DFT results

baddeleyite-type HfO2, substitutional Li impurity at the Hf site (Li_Hf), N↑ − N↓ equivalent to 0 μB at q = -1 and 1 μB at q = -2, higher-lying local minimum at q = -2
functional: DD-r2SCAN
remark: one charge is never the lowest (negative U)
mass-weighted displacement ΔQ between the charge states (-1/-2): 6.81 amu^½ Å
largest displacement of an atom between the charge states (-1/-2): 0.85 Å

c-Si, Zn–Fe complex (Zn_Si–Fe_i), M_tot = 4 μ_B at q = 0, M_tot = 3 μ_B at q = -1
functional: DD-r2SCAN
mass-weighted displacement ΔQ between the charge states (0/-1): 1.40 amu^½ Å
largest displacement of an atom between the charge states (0/-1): 0.15 Å

beta-Si3N4 [P63/m], substitutional Pt impurity at the Si site (Pt_Si), M_tot = 1 μ_B at q = -3, M_tot = 0 μ_B at q = -4
functional: r2SCAN
remark: an unsure charge correction
mass-weighted displacement ΔQ between the charge states (-3/-4): 4.29 amu^½ Å
largest displacement of an atom between the charge states (-3/-4): 0.27 Å

wurtzite GaN, substitutional Sb impurity at the Ga site (Sb_Ga), M_tot = 0 μ_B at q = +2, M_tot = 1 μ_B at q = +1
functional: DD-r2SCAN
mass-weighted displacement ΔQ between the charge states (+2/+1): 1.96 amu^½ Å
largest displacement of an atom between the charge states (+2/+1): 0.16 Å